DFT results

crystal & case & method & remark & result \\
\hline
ZrO$_{2}$ (polar orthorhombic Pca2₁) doped with Ca on 3.12% of the cation sublattice and charge-balanced by vacancies on 1.56% of O sites & (001) film with ε$_{xx}$ = ε$_{yy}$ = -3% in the film plane, one quasirandom Zr$_{31}$CaO$_{63}$ supercell, monodomain, index 1 for the long axis, index 3 for the polarization direction relative to fluorite & r2SCAN+rVV10 & not checked against measurements; functionals disagree widely & d$_{33}$,eff of a clamped film along the film normal -1.31 pm/V \\
aqueous cleavage of the Ge-S bond of Ge(OH)3-SGeH3 (a cluster model of sulfur-passivated germanium) by H2O2 (keeping its O-O bond) & 1 M etchant, 3 more waters treated explicitly, associative channel & ωB97M-V/SMD//B3LYP-D4 & this method missed its lab check & gas-phase electronic energy component of the Gibbs free energy of activation at 25 °C -25.8 kJ/mol; implicit solvation contribution to the free energy barrier at 25 °C 75.8 kJ/mol; ΔZPVE term in ΔG‡ (25 °C) -2.7 kJ/mol; thermal enthalpy term in the activation free energy at 25 °C -3.3 kJ/mol; entropic contribution (−TΔS‡) to the Gibbs free energy of activation at 25 °C 61.3 kJ/mol \\